Computed values

monoclinic GaAl₅PAs₅ (Cm, no. 8) by GFN1-xTB (tight binding) → min. optical phonon freq. at Γ (imag. as negative) 47.61 cm^-1
monoclinic In₂TeSe (Cm, no. 8) by r²SCAN+D3(BJ) → shortest In nearest-neighbour distance 2.651 Å, first-shell In bond distance (max.) 2.839 Å
CdSe, nanosheet by DFT-PBEsol → min. optical phonon freq. at Γ (imag. as negative) 49.59 cm^-1
Sr3Cd (Fm-3m) by PBE+D3 → theoretical band-gap energy 0.0 eV